- tungsten(VI) oxide (Pbcn): HSE magnetic moment 0.00 μ_B/atom
- CaMg$_{2}$(PO$_{4}$)$_{2}$ (P$\bar{3}$): r²SCAN magnetic moment 0.00 μ_B/atom
- Al$_{2}$WO$_{6}$ (P4$_{2}$/mnm): HSE magnetic moment 0.00 μ_B/atom
- Zr$_{2}$Si$_{3}$ (I$\bar{4}$m2): r²SCAN magnetic moment 0.00 μ_B/atom
- Mg$_{3}$TaN$_{3}$F (Pm$\bar{3}$m): r²SCAN magnetic moment 0.00 μ_B/atom
- chromium niobate (P2/c): r2SCAN+U magnetic moment 0.00 μ_B/atom
- Mo4S7 (Pm): r2SCAN+rVV10 magnetic moment 0.00 μ_B/atom
- monoclinic CdCs<sub>6</sub>GeSb<sub>4</sub> (#11): r²SCAN magnetic moment 0.00 μ_B/atom